First-principles data

| formula | space group | method | shear modulus [GPa] | elastic modulus (E) [GPa] |
|---|---|---|---|---|
| LiAgAl6 | Fm-3m | r2SCAN meta-GGA | 40 | 103 |
| Sc2Cr3O12 | P-1 | r2SCAN+rVV10 | 21 | 52 |
| PdBe | Pnma | r2SCAN meta-GGA | 86 | 222 |
| BaLuCuS3 | Cmcm | r2SCAN meta-GGA | 35 | 89 |
| FeRuP | P-62m | r2SCAN meta-GGA | 87 | 230 |
| KNb13O33 | P1 | r2SCAN meta-GGA | 64 | 168 |
| Os2TaAl | Fm-3m | r2SCAN+rVV10 | 167 | 422 |
| Pt10Au3Hg2B2 | P31m | DFT-LDA | 42 | 118 |
| CsSc18Te21 | P-62m | r2SCAN+rVV10 | 17 | 43 |
| CsAl3Si2F18 | P3m1 | r2SCAN meta-GGA | 23 | 52 |
| Cu6MnHfSb6F42 | R-3 | r2SCAN meta-GGA | 13 | 26 |
| ScO | Fm-3m | r2SCAN meta-GGA | 109 | 276 |
| TiTa6Fe6 | R-3m | r2SCAN meta-GGA | 98 | 252 |
| TiWB2 | Cmcm | r2SCAN meta-GGA | 222 | 531 |
| MnIr2Al4 | R-3m | r2SCAN meta-GGA | 85 | 219 |
| YRhMoO6 | P21/c | r2SCAN meta-GGA | 80 | 208 |
| Co3ZnC | Pm-3m | r2SCAN meta-GGA | 93 | 243 |
| BiInTe2 | Fd-3m | r2SCAN+rVV10 | 25 | 61 |
| HfSi | I41/amd | r2SCAN meta-GGA | 100 | 248 |
| In2TeS | R3m | r2SCAN meta-GGA | 11 | 28 |
| Ho14Si3As13 | P-3m1 | r2SCAN meta-GGA | 54 | 132 |
| LuTa3O9 | P21/m | r2SCAN meta-GGA | 92 | 231 |
| Na2Y4SnSe2S6 | C2/m | r2SCAN meta-GGA | 32 | 78 |
| Li5Be2Mo8Si14N32 | P-3m1 | r2SCAN+rVV10 | 97 | 239 |
| NbSiBi | P4/nmm | r2SCAN meta-GGA | 86 | 207 |
| ZnUO4 | P2/c | r2SCAN meta-GGA | 38 | 100 |
| BaLa3Sb3 | R3c | r2SCAN meta-GGA | 24 | 60 |
| PdAuRe2N4 | Pmma | r2SCAN meta-GGA | 128 | 334 |
| Ti3Ru3Pt2 | P2/m | r2SCAN meta-GGA | 99 | 260 |
| MoO2Cl2 | Cmc21 | r2SCAN+rVV10 | 15 | 35 |
| HfZrSi | P4/mbm | r2SCAN meta-GGA | 101 | 245 |
| Ca8PbSn3O16 | P2/m | r2SCAN meta-GGA | 68 | 173 |